DFT results

* rhombohedral Pt1 S6 Sn1 Ti1 (R3), isolated sheet, 4-layer: rVV10 electron effective mass 1.03 m0
* monoclinic La1 N4 Na2 Tc1 (C2): DFT-HSE06 median ħω of optical transitions 5.352 eV
* triclinic Co1 Cu4 Pt2 (P1): EAM (force field) compression modulus 168 GPa
* tetragonal Ge2 Mg3 (P43212), (100) slab, film thickness 5.3 Å: DFT-PBEsol surface energy per unit area 0.8 J/m^2
* orthorhombic ordered Zr0.4Ti0.6N (Immm): DFT (LDA) (remark: doubtful: it includes the strain energy of another functional's geometry) E_form -2.2 eV per atom
* hexagonal Ni2 Sn1 (P63/mmc), point defect Pd_Ni (11-fold site), substitution level 1/24: DFT-r2SCAN energy of substitution -0.2 eV
* orthorhombic Mo3 S6 Se2 Ti1 (Pmm2), neutral point defect S_Se, 24 atoms/cell: HSE06+D3(BJ) average DOS within approximately ±0.4 eV of the Fermi level 0.206 states/eV per atom
* monoclinic Co2 Se3 Ti1 (P21/m), isolated sheet, 1L: r2SCAN+rVV10 near-EF spin polarization -73.89 %, maximum spin magnetic moment on a single atom 1.893 Bohr magnetons